Calculated properties

| Compound | Space group | Method | Result |
|---|---|---|---|
| Bi₂GeO₅ | C2/c | r²SCAN | nearest neighbours (Ge–O) 1.75 Å; nearest neighbours (Bi–O) 2.21 Å |
| ZrMnCu₄ | F-43m | r²SCAN | states at the Fermi level per eV per atom of its element (Zr 4d) 1.31; states at the Fermi level per eV per atom of its element (Mn 3d) 0.63; states at the Fermi level per eV per atom of its element (Cu 3d) 0.17 |